[PBE+D3(BJ)] indium gallium selenide InGa3Se4 in P3m1, no. 156, +1.5% [11-20] uniaxial strain: mean transverse strain = -0.385 %
[r2SCAN] In6SbAs5 in P3m1, no. 156, -2% [0001] uniaxial strain: mean transverse strain = 0.475 %
[PBE+D3(BJ)] mercury tin selenide HgSnSe3 in P3m1, no. 156, +3.6% [11-20] uniaxial strain: mean transverse strain = -1.134 %
[PBEsol] 10H-silicon carbide in P3m1, no. 156, -1.2% [0001] uniaxial strain: mean transverse strain = 0.125 %
[r2SCAN] YIn2AlO6 in R3, +1.6% uniaxial strain along [0001]: mean transverse strain = -0.386 %
[PBE] Sn2CGe in P3m1, +1% uniaxial strain along [0001]: mean transverse strain = -0.225 %
[PBE] intermetallic CoCuSn2 in P-6m2, no. 187, -1% [11-20] uniaxial strain: mean transverse strain = 0.392 %
[PBEsol] magnesium cadmium sulfide MgCd3S4 in R3m, no. 160, +0.8% [0001] uniaxial strain: mean transverse strain = -0.244 %
[PBEsol] Ba8As4OH2 in I4/mmm, no. 139, +1% [001] uniaxial strain: mean transverse strain = -0.192 %
[PBEsol] Sn2GePb5 in P3m1, no. 156, +1.5% [0001] uniaxial strain: mean transverse strain = -0.570 %
[rev-vdW-DF2] GeSb2SeTe3 in R3m, -1.5% uniaxial strain along [11-20]: mean transverse strain = 0.500 %
[PBE] lithium tantalum niobium oxide Li2TaNbO6 in R-3, no. 148, +0.8% [1-100] uniaxial strain: mean transverse strain = -0.173 %